Simulation summary

monoclinic FeSrTl2Cl6 (P21/c, monoclinic) | r2SCAN+U+rVV10 | average Tl Bader charge 0.76 e | average Sr Bader charge 1.62 e | average Fe Bader charge 1.39 e | average Cl Bader charge -0.75 e
tetragonal In5ScY4 (P4/mmm, tetragonal) | r2SCAN meta-GGA | average Y Bader charge 1.39 e | average Sc Bader charge 1.34 e | average In Bader charge -1.38 e
monoclinic AuAg2Ba6I3 (C2/m, monoclinic) | r2SCAN+rVV10 | average Ba Bader charge 1.22 e | average Ag Bader charge -1.47 e | average Au Bader charge -1.72 e | average I Bader charge -0.89 e
tetragonal TaCrCuO6 (P42nm, tetragonal) | r2SCAN+U | average Cu Bader charge 1.47 e | average Cr Bader charge 2.14 e | average Ta Bader charge 3.04 e | average O Bader charge -1.11 e
Ba6Au2Al (Immm) | r2SCAN meta-GGA | average Ba Bader charge 0.88 e | average Au Bader charge -1.51 e | average Al Bader charge -1.98 e
rhombohedral InAuPdBa (R3m, rhombohedral) | r2SCAN meta-GGA | average Ba Bader charge 1.31 e | average Pd Bader charge -0.74 e | average Au Bader charge -0.93 e | average In Bader charge 0.36 e
tetragonal CoMnTi2 (P4/mmm, tetragonal) | r2SCAN meta-GGA | average Ti Bader charge 1.25 e | average Mn Bader charge -1.05 e | average Co Bader charge -1.45 e
C11H10N2O5 (P-1) | r2SCAN+rVV10 | average C Bader charge 0.40 e | average H Bader charge 0.10 e | average O Bader charge -0.92 e | average N Bader charge -0.44 e